DFT results

DFT (PBEsol) predicts that NiAgSe₂S₂ (P2/m) has a volume of 18.3 Å³ per atom.

DFT (PBEsol) predicts that SnSiC2 (P3m1) has a volume of 13.1 Å³ per atom.

DFT-LDA predicts that TiNbAlC (P3̄m1) has a volume of 13.7 Å³ per atom.

DFT (PBEsol) predicts that Li₂TaNbO₆ (R3) (+1.6% uniaxial strain along [11-20]) has a volume of 10.6 Å³ per atom.